DFT results

Ag9 Bi2 Y1 [P-1, no. 2], neutral silver-on-bismuth antisite defect (Ag_Bi), 36-atom supercell, elemental reference states | r²SCAN+SOC (remark: doubtful: it includes the strain energy of another functional's geometry) | defect formation energy: 0.28 eV
Y3Sc2AlN6 [C2/m], (010) surface, 14.7 Å film | HSE06 | calculated smallest direct gap: 1.385 eV
As1 Mn1 Mo1 [F-43m, no. 216] | PET-OMat-S (machine-learned potential) | bulk modulus: 176 GPa
TaNb5Ir2 [P-4m2], Zr substituting for Nb (site 2 of 2), 1 in 20 | HSE06 | substitution energy: 0.06 eV
As2 S6 Sn3 [P-3, no. 147], (10-11) facet, 8.8 Å thick layer | HISS | calculated band gap: 1.96 eV
Zr5Ge2Sb [Fmmm], neutral Sb-on-Ge antisite, 32-atom cell | r2SCAN | mean outward shift of the defect site's first shell of neighbours: 0.069 Å | largest shift of a host atom: 0.119 Å
Be1 Na1 P1 [P4/nmm, no. 129], (1 0 0) facet, 11.2 Å thick layer | r²SCAN+D4 | electron affinity: 1.98 eV
Ir1 Ni2 Rh1 [I-4m2, no. 119], palladium at the iridium position (Pd_Ir), 1 in every 9 substituted | r²SCAN+rVV10 | density of states within about 0.4 eV of the Fermi level: 1.304 states/eV per atom
Mn2 Rh3 Sb1 [P-3m1, no. 164], (10-10) facet, 7.5 Å thick layer | PBEsol+DMFT | largest lasting moment of a d shell in the paramagnet: 4.150 μB | largest instantaneous moment of a d shell: 4.221 μB
Al8 Fe4 Np1 [I4/mmm, no. 139], silicon at the aluminum position (Si_Al) (14-fold site), 12.5% Si-doped | PBEsol | largest spin moment on one atom: 3.118 μB
Cd2 Hg1 Te3 [Imm2, no. 44] | PBEsol | volume: 34.3 Å³/atom
enargite-type Cu3SbS4, chromium at the copper position (Cr_Cu) (site 1 of 2), 1 in every 12 substituted | r2SCAN | lattice constant a: 7.546 Å | lattice constant b: 6.547 Å | lattice constant c: 6.349 Å | mean distance from the doped site to its 4 nearest neighbours: 2.126 Å | change in volume per atom: 1.287 %
Bi2 La1 Sn1 [P4/mmm, no. 123], neutral interstitial tin (Sn_i), 32-atom supercell, elemental reference states | PBEsol (remark: doubtful: the cell, or its vacuum, may be too small for this result) | defect formation energy: 1.82 eV
Te4 V1 [Cccm, no. 66], neutral tellurium vacancy (Vac_Te), 30-atom supercell, V-rich conditions | PBEsol (remark: doubtful) | defect formation energy: -0.13 eV
S3 Se1 V5 [Cm, no. 8] | r2SCAN | volume: 14.5 Å³/atom
Fe1 Li1 O6 Pb1 Sn1 [R3, no. 146] | SevenNet-0 (machine-learned potential) | volume: 12.1 Å³/atom
Mg2Cd3S3Te2 [Cm], neutral H interstitial, 30-atom cell, from the pure elements | r²SCAN+SOC (remark: doubtful: it includes the strain energy of another functional's geometry) | defect formation energy: 1.08 eV
Au1 Ru4 Sc5 [P4/mmm, no. 123] | OFR2 | density of states within about 0.2 eV of the Fermi level: 0.578 states/eV per atom
Mn2 Ti1 [Fd-3m, no. 227], neutral manganese vacancy (V_Mn), 24-atom supercell, Mn-rich conditions | PET-OMat-S (machine-learned potential) | defect formation energy: 2.24 eV
Al2 Ga3 In1 P6 [C2, no. 5], (1 0 0) facet, 11.7 Å thick layer | PBEsol | electron affinity: 4.39 eV
Cr1 Ir3 [Pm-3m, no. 221] | PBEsol+SOC | density of states within about 0.4 eV of the Fermi level: 0.783 states/eV per atom | largest spin moment on one atom: 1.583 μB | largest orbital moment on one atom, in size: 0.045 μB
Cu1 In1 Sc1 [P6_3/mmc, no. 194], (11-20) facet, 4.5 Å thick layer | HSE06 (remark: doubtful: it includes the strain energy of another functional's geometry) | surface energy: 1.25 J/m2
Ir3Zn7 [P-1], Hg substituting for Zn (site 4 of 4), 1 in 21 | r²SCAN+rVV10 | substitution energy: 0.99 eV
Cr1 V1 [Imma, no. 74], (1 1 0) facet, 7.0 Å thick layer | PBEsol | surface energy: 3.46 J/m2